* Ti2ReB2 (#127), tungsten substituting for rhenium, substitution level 1/6: MACE-MPA-0 (machine-learned potential) substitutional energy 0.56 eV
* ordered Al0.75Ga0.25N (#221), zinc substituting for gallium, substitution level 1/4: rSCAN (remark: doubtful: it includes the strain energy of another functional's geometry) substitutional energy 1.91 eV
* Al3As2Sb (I-4m2), S substituting for Sb, 1 in 5: PBE substitutional energy -0.49 eV
* InCu3O2 (#166), cadmium substituting for indium, substitution level 1/4: SevenNet-0 (machine-learned potential) substitutional energy 0.27 eV
* zirconium nitride chloride, sulfur substituting for chlorine in a sheet, substitution level 1/8: PBE (remark: doubtful: it includes the strain energy of another functional's geometry) substitutional energy 2.80 eV
* WMoSSe3 (Cm), Sb substituting for S (next to 1 Mo and 2 W), 1 in 4: PET-OMat-S+D3(BJ) (machine-learned potential) substitutional energy 2.14 eV
* YBiO4 (#141), barium substituting for yttrium, substitution level 1/4: r2SCAN substitutional energy 5.64 eV
* M'-yttrium tantalate, hafnium substituting for tantalum, substitution level 1/4: PBEsol (remark: doubtful) substitutional energy 0.95 eV
* K4HgP2 (R-3m), Sr substituting for K (10-fold site), 1 in 16: r2SCAN (remark: doubtful) substitutional energy -0.25 eV
* D022 TaAl3 (I4/mmm), Hf substituting for Ta, 1 in 9: PET-OMat-S (machine-learned potential) substitutional energy -0.15 eV
* Ga2NP (#156), oxygen substituting for nitrogen (site 1 of 2), substitution level 1/8: MACE-MPA-0 (machine-learned potential) substitutional energy -2.26 eV
* AlB2-type zirconium diboride, tantalum substituting for zirconium, substitution level 1/8: MACE-MPA-0 (machine-learned potential) substitutional energy 0.69 eV
* YInN2 (#123), zirconium substituting for indium, substitution level 1/8: PET-MAD-S 1.6 (machine-learned potential) substitutional energy -4.68 eV
* InGaSbAs (#160), lead substituting for indium, substitution level 1/7: PET-MAD-S 1.6 (machine-learned potential) substitutional energy 0.90 eV
* α-silicon nitride, aluminum substituting for silicon (site 2 of 2), substitution level 1/12: LDA (remark: doubtful: it includes the strain energy of another functional's geometry) substitutional energy 1.55 eV
* LiAgIn2Te4 (#82), cadmium substituting for lithium, substitution level 1/4: PET-MAD-S 1.6+D3(BJ) (machine-learned potential) substitutional energy 1.20 eV